Simulation summary

compound  system  method  remark  result
Al–N bond cleavage in Al(NH2)2(NH3)-NHAl(NH2)2(NH3) (a cluster model of AlN) by OH⁻ in aqueous solution  3 additional explicit water molecules, 1 M etchant, hydrolysis  LC-ωPBE-D3(BJ)/SMD//B3LYP-D4  this method missed its lab check; includes the metal's uptake of water; the metal may hold too few waters; forms with a further bridge, which can be much lower, were left out  Gibbs free energy of activation for Al–N bond cleavage at 25 °C relative to the separated reactants -83.6 kJ/mol; ΔG of the product complex vs. separated reactants (25 °C) -115.7 kJ/mol
In–O bond cleavage in InF2(H2O)-OIn(OH)2(H2O) (a cluster model of In2O3) by OH⁻ in aqueous solution  3 additional explicit water molecules, 1 M etchant, hydrolysis  ωB97M-V/SMD//B3LYP-D4  this method missed its lab check; includes the metal's uptake of water; the metal may hold too few waters; forms with a further bridge, which can be much lower, were left out  Gibbs free energy of activation for In–O bond cleavage at 25 °C relative to the separated reactants -65.7 kJ/mol; ΔG of the product complex vs. separated reactants (25 °C) -71.2 kJ/mol
aqueous cleavage of the Al-O bond of Al(OH)2(H2O)-OSi(OH)3 (a cluster model of a silicate of Al) by water (helped by NH3)  3 additional explicit water molecules, 1 M etchant, hydrolysis  r2SCAN-D4/SMD//B3LYP-D4  this method missed its lab check; includes the metal's uptake of water; the metal may hold too few waters; forms with a further bridge, which can be much lower, were left out  ΔG_TS (relative to separated reactants, Al-O breaking, H transfer, T = 25 °C) 15.5 kJ/mol
the aqueous cleavage of the Si-Si bond of SiH3-SiH3 (a cluster model of silicon) by water  no further explicit waters, etchant at 1 mol/L, direct path with no adduct  PBE0-D3(BJ)/SMD//B3LYP-D4  this method missed its lab check  TS Gibbs energy relative to the separated reactants at 25 °C (Si-O formation, Si-Si rupture, H transfer) 174.6 kJ/mol; ΔG of the product complex vs. separated reactants (25 °C) -38.5 kJ/mol
Si–O scission (cluster: Si(CH3)3-OSiH3, model for: low-k SiCOH, etchant: aq. H3PO4 with H3O⁺)  extra explicit H2O: 3, etchant: 1 mol/L, preassociated, pathway: direct, no adduct  LC-ωPBE-D3(BJ)/SMD//B3LYP-D4  this method missed its lab check  Gibbs free energy of the transition state (Si–O formation, Si–O cleavage and 2 H transfers) relative to the separated reactants at 25 °C 94.3 kJ/mol; ΔG of the product complex vs. separated reactants (25 °C) 24.2 kJ/mol
NH3-assisted hydrolysis of the W–O bond in the WO3 cluster model WO2(OH)-OWO2OH in aqueous solution  3 additional explicit water molecules, 1 M etchant, hydrolysis  PBE0-D3(BJ)/SMD//B3LYP-D4  this method missed its lab check; the vibrations don't confirm a saddle; includes the metal's uptake of water; the metal may hold too few waters; forms with a further bridge, which can be much lower, were left out  Gibbs free energy of activation for W–O bond cleavage at 25 °C relative to the separated reactants -33.1 kJ/mol
aqueous oxidation of the Ge-Ge bond of GeH3-GeH3 (a cluster model of germanium) by H2O2 with HCl  concerted oxidation pathway, 3 extra explicit waters, 1 mol L⁻¹ pre-associated etchant  ωB97M-V/SMD//B3LYP-D4  this method missed its lab check; probably too high, as this functional overestimates saddles with a long O-O bond  TS free energy vs. isolated reactants (2 new Ge-O bonds, Ge-Ge and O-O cleaved, H transfer) at 25 °C 152.8 kJ/mol
Sn–O bond cleavage in Sn(OH)-OSnOH (a cluster model of SnO) by OH⁻ in aqueous solution  3 additional explicit water molecules, 1 M etchant, hydrolysis  ωB97M-V/SMD//B3LYP-D4  this method missed its lab check; no saddle was found, so a constrained structure stands in for it; includes the metal's uptake of water; the metal may hold too few waters; forms with a further bridge, which can be much lower, were left out  Gibbs free energy of activation for Sn–O bond cleavage at 25 °C relative to the separated reactants -70.6 kJ/mol
H3O⁺-assisted hydrolysis of WO2(OH)–OWO2OH (a cluster mimicking WO3) at the W–O bond in water  2 additional explicit water molecules, 1 M etchant, hydrolysis  ωB97M-V/C-PCM//B3LYP-D4  this method missed its lab check; in ωB97M-V/SMD it lies below a neighboring minimum, so is no barrier from that side; includes the metal's uptake of water; the metal may hold too few waters; forms with a further bridge, which can be much lower, were left out  Gibbs free energy of activation for W–O bond cleavage at 25 °C relative to the separated reactants -1.8 kJ/mol
aqueous cleavage of the Sn-O bond of Sn(OH)3-OIn(OH)2(H2O) (a cluster model of an oxide of In, Ga, Zn or Sn, such as IGZO or ITO) by water  neat H₂O, hydrolytic route, 3 added explicit H₂O  PBE0-D3(BJ)/SMD//B3LYP-D4  this method missed its lab check; includes the metal's uptake of water; the metal may hold too few waters; forms with a further bridge, which can be much lower, were left out  Gibbs free energy of activation for Sn–O bond cleavage at 25 °C relative to the separated reactants -35.1 kJ/mol; ΔG of the product complex vs. separated reactants (25 °C) -52.3 kJ/mol
aqueous-phase rupture of the Zr–N linkage in Zr(OH)3-NHZr(OH)3, a molecular model of surface-oxidised zirconium nitride, by water alone  neat H₂O, hydrolytic route, 3 added explicit H₂O  r2SCAN-D4/SMD//B3LYP-D4  this method missed its lab check; no saddle was found, so a constrained structure stands in for it; includes the metal's uptake of water; the metal may hold too few waters; forms with a further bridge, which can be much lower, were left out  Gibbs free energy of activation for Zr–N bond cleavage at 25 °C relative to the separated reactants -94.5 kJ/mol